DFT results

## wurtzite AlN, substitutional C impurity at the N site (C_{N}), charge 0, spin 1/2, about Cs symmetry, nucleus: Al with 3 N at 1.87 to 1.92 Å and 1 C at 1.95 Å, 1.95 Å from the atom with the most spin, mean of 2 alike
PBEsol on HSE06 geometries results
remark: the isotropic part lacks core polarization
²⁷Al Fermi contact coupling A_iso: -6.38 MHz
axial hyperfine coupling constant b of ²⁷Al with A∥ = a + 2b: 4.80 MHz

## α-Al2O3 [R-3c], Mg on Al's site, charge +1, spin 1, about C1 symmetry, nucleus: Al with 6 O at 1.82 to 1.98 Å, 1.87 Å from the atom with the most spin
DD-PBE0 on HSE06 geometries results
remark: the isotropic part lacks core polarization
²⁷Al Fermi contact coupling A_iso: -11.9 MHz
axial hyperfine coupling constant b of ²⁷Al with A∥ = a + 2b: 0.54 MHz